First-principles data

r²SCAN ΔSCF on r²SCAN+rVV10 geometries predicts that a C atom (bonded to 3 H and C) of intact adsorbed BuOH on surface of dried amorphous SiO2, with exposed Si atoms under strain and 1.4 free OH per square nanometre (surface concentration Γ = 0.69 nm⁻²) (remark: its lab check passed, but had no case like this; one small patch, and a learned potential made the glass; the surface is metastable, as it has a lower form) has a C 1s binding energy (referenced to the vacuum level of the adsorbate-free surface, calibrated to one measured line) of 290.55 eV.
r²SCAN ΔSCF on r²SCAN+rVV10 geometries predicts that a C atom (in C3H9HfNO; bonded to 2 H, N and C) of the adsorbed product of the step (O)2Hf(NEtMe)2* + H2O → (O)2Hf(NEtMe)(OH)* + HNEtMe (earlier: Hf(NEtMe)4 binds at O-H and loses NEtMe as HNEtMe, then the grafted group loses NEtMe as HNEtMe to another O-H) on hydroxylated monoclinic HfO2(-111), with 2.3 terminal OH and 2.3 bridging OH per nm² (coverage 0.76 per nm²) (remark: its lab check passed, but had no case like this; the product may have lower forms) has a C 1s binding energy (referenced to the vacuum level of the adsorbate-free surface, calibrated to one measured line) of 290.78 eV.
PBEsol ΔSCF on r²SCAN+rVV10 geometries gives a C atom (bonded to H and 2 C, and to Ru of the surface) of intact adsorbed MgCp2 on Ru(0001) with one hcp-bound O atom per four top-layer Ru atoms (2×2 periodicity) (surface concentration Γ = 0.99 nm⁻²) (remark: its lab check passed, but had no case like this; partly dissociated, with a bond stretched by over 18%) an E_B(C 1s) (E_F = 0, calibrated to one experimental line) of 283.60 eV.